* LaYMo2N6 (C2/c): r2SCAN crystal density 5.49 g/cm3, energy above the convex hull of competing phases -46 meV/atom, cohesive energy 5.96 eV per atom
* Co3Se4 (C2/m): PBEsol crystal density 7.64 g/cm3, energy above the convex hull of competing phases 23 meV/atom, Fermi-level density of states 0.77 per eV per atom [experimental value: Co3Se4 (bornhardtite, Fd-3m): density = 6.166 g/cm³ (calculated from X-ray cell)]
* ScGaSiO5 (P21/c): r2SCAN crystal density 3.96 g/cm3, energy above the convex hull of competing phases 36 meV/atom, cohesive energy 6.20 eV per atom
* AlWO5 (P21/c): r2SCAN+rVV10 crystal density 6.22 g/cm3, energy above the convex hull of competing phases 80 meV/atom, cohesive energy 6.23 eV per atom
* Hf2TiN4 (Cmc21): r2SCAN+rVV10 crystal density 9.91 g/cm3, energy above the convex hull of competing phases 31 meV/atom, cohesive energy 7.21 eV per atom, Fermi-level density of states 0.02 per eV per atom
* V4Si (R32): r2SCAN crystal density 5.98 g/cm3, energy above the convex hull of competing phases -1 meV/atom, cohesive energy 5.09 eV per atom, Fermi-level density of states 1.23 per eV per atom
* CuGe2Sb2 (R3): r2SCAN+rVV10 crystal density 5.88 g/cm3, energy above the convex hull of competing phases 146 meV/atom, cohesive energy 3.42 eV per atom, Fermi-level density of states 0.18 per eV per atom
* Li17MgFe18Se20S16 (I-4): r2SCAN+rVV10 crystal density 3.52 g/cm3, energy above the convex hull of competing phases 15 meV/atom, cohesive energy 3.91 eV per atom, Fermi-level density of states 0.17 per eV per atom
* Mg7B (C2/m): r2SCAN crystal density 1.82 g/cm3, energy above the convex hull of competing phases 84 meV/atom, cohesive energy 2.22 eV per atom, Fermi-level density of states 0.34 per eV per atom
* SrY3HfN5 (P21/m): r2SCAN+rVV10 crystal density 6.95 g/cm3, energy above the convex hull of competing phases 11 meV/atom, cohesive energy 6.45 eV per atom
* Ir2SiO6 (P63/mcm): r2SCAN crystal density 7.19 g/cm3, energy above the convex hull of competing phases 388 meV/atom, cohesive energy 5.25 eV per atom, Fermi-level density of states 0.06 per eV per atom
* CaZn3S4 (Pmn21): r2SCAN crystal density 3.63 g/cm3, energy above the convex hull of competing phases 67 meV/atom, cohesive energy 3.57 eV per atom
* CaFe2ScN3 (Cm): r2SCAN crystal density 4.52 g/cm3, energy above the convex hull of competing phases 178 meV/atom, cohesive energy 5.10 eV per atom
* TlAgZn2O4 (R-3m): r2SCAN crystal density 7.61 g/cm3, energy above the convex hull of competing phases 11 meV/atom, cohesive energy 3.49 eV per atom
* FePd2Te2 (P21/m): r2SCAN crystal density 8.38 g/cm3, energy above the convex hull of competing phases 43 meV/atom, cohesive energy 3.74 eV per atom, Fermi-level density of states 0.45 per eV per atom
* Nb3Rh2As2 (Pnma): r2SCAN+rVV10 crystal density 9.58 g/cm3, energy above the convex hull of competing phases 73 meV/atom, cohesive energy 6.07 eV per atom, Fermi-level density of states 0.57 per eV per atom
* ZnCoB2O5 (P-1): r2SCAN+U crystal density 4.29 g/cm3
* MgSc2O4 (Pnma): r2SCAN crystal density 3.86 g/cm3, energy above the convex hull of competing phases 166 meV/atom, cohesive energy 6.46 eV per atom
* Mg2BeSi3N6 (Cc): r2SCAN crystal density 3.20 g/cm3, energy above the convex hull of competing phases 36 meV/atom, cohesive energy 5.51 eV per atom
* Au4ZrO4 (C2): r2SCAN crystal density 11.38 g/cm3, energy above the convex hull of competing phases 101 meV/atom, cohesive energy 4.62 eV per atom, Fermi-level density of states 0.12 per eV per atom
* Na7TaO6 (R3): r2SCAN crystal density 4.02 g/cm3, energy above the convex hull of competing phases 75 meV/atom, cohesive energy 4.27 eV per atom
* Cu2MnTiO6 (P1): r2SCAN+U crystal density 5.37 g/cm3, energy above the convex hull of competing phases 47 meV/atom
* YHfGe2N5 (P21/m): r2SCAN crystal density 7.40 g/cm3, energy above the convex hull of competing phases 103 meV/atom, cohesive energy 5.60 eV per atom
* TiIn2C (Cmcm): r2SCAN crystal density 6.56 g/cm3, energy above the convex hull of competing phases 160 meV/atom, cohesive energy 4.60 eV per atom, Fermi-level density of states 0.36 per eV per atom